Calculated properties

* Sr3ScTi2O9 (P-3m1): r2SCAN spectral width of the hyperbolic regime 0.00 eV, ⟨ε2^inter⟩ (800–2500 nm) 0.76
* Cu8As (I4/mmm): r2SCAN spectral width of the hyperbolic regime 0.00 eV, ⟨ε2^inter⟩ (800–2500 nm) 52
* CaPt2Bi2 (P21/m): r2SCAN+rVV10 spectral width of the hyperbolic regime 0.00 eV, ⟨ε2^inter⟩ (800–2500 nm) 34
* AlZn2Cu8 (C2/m): r2SCAN spectral width of the hyperbolic regime 0.00 eV, ⟨ε2^inter⟩ (800–2500 nm) 21
* AlGa3Ca3 (C2/m): r2SCAN spectral width of the hyperbolic regime 0.00 eV, ⟨ε2^inter⟩ (800–2500 nm) 27
* Ca3Pd2Ag (P4/mmm): r2SCAN spectral width of the hyperbolic regime 0.00 eV, ⟨ε2^inter⟩ (800–2500 nm) 33
* SnSbAs2 (Cm): r2SCAN+rVV10 spectral width of the hyperbolic regime 0.57 eV, ⟨ε2^inter⟩ (800–2500 nm) 24
* La2LuS3 (P-3m1): r2SCAN spectral width of the hyperbolic regime 0.00 eV, ⟨ε2^inter⟩ (800–2500 nm) 9.1
* InRh4Mg5 (P4/mmm): r2SCAN spectral width of the hyperbolic regime 0.00 eV, ⟨ε2^inter⟩ (800–2500 nm) 35
* Ga2Cu2LaCa (P-3m1): r2SCAN spectral width of the hyperbolic regime 0.00 eV, ⟨ε2^inter⟩ (800–2500 nm) 31
* Zn5Au4Sr2 (Fmmm): r2SCAN spectral width of the hyperbolic regime 0.00 eV, ⟨ε2^inter⟩ (800–2500 nm) 42
* AlAu2Mg (P4/mmm): r2SCAN spectral width of the hyperbolic regime 0.00 eV, ⟨ε2^inter⟩ (800–2500 nm) 37
* ZnMgSr (P21/c): r2SCAN spectral width of the hyperbolic regime 0.00 eV, ⟨ε2^inter⟩ (800–2500 nm) 44
* CaMg6Al (Amm2): r2SCAN spectral width of the hyperbolic regime 0.00 eV, ⟨ε2^inter⟩ (800–2500 nm) 75
* In7Rh4La3 (C2/m): r2SCAN spectral width of the hyperbolic regime 0.00 eV, ⟨ε2^inter⟩ (800–2500 nm) 42
* AuAs3 (Pmm2): r2SCAN spectral width of the hyperbolic regime 0.00 eV, ⟨ε2^inter⟩ (800–2500 nm) 52
* Zn9Pd3Ba (C2/m): r2SCAN spectral width of the hyperbolic regime 0.00 eV, ⟨ε2^inter⟩ (800–2500 nm) 54
* La6As2PTe3 (C2/m): r2SCAN+rVV10 spectral width of the hyperbolic regime 0.00 eV, ⟨ε2^inter⟩ (800–2500 nm) 5.7
* SnZn2Pd4Hf (P4/mmm): r2SCAN spectral width of the hyperbolic regime 0.00 eV, ⟨ε2^inter⟩ (800–2500 nm) 25
* Hf4Ir2Cu3 (P-3m1): r2SCAN spectral width of the hyperbolic regime 0.00 eV, ⟨ε2^inter⟩ (800–2500 nm) 43
* Mg4Ag3In2 (C2/m): r2SCAN spectral width of the hyperbolic regime 0.00 eV, ⟨ε2^inter⟩ (800–2500 nm) 57
* Al4Pd3IrLa2 (P-4m2): r2SCAN spectral width of the hyperbolic regime 0.00 eV, ⟨ε2^inter⟩ (800–2500 nm) 40
* Zn2Sr (P6/mmm): r2SCAN spectral width of the hyperbolic regime 0.00 eV, ⟨ε2^inter⟩ (800–2500 nm) 17
* TiTa6Nb5 (Immm): r2SCAN spectral width of the hyperbolic regime 0.00 eV, ⟨ε2^inter⟩ (800–2500 nm) 29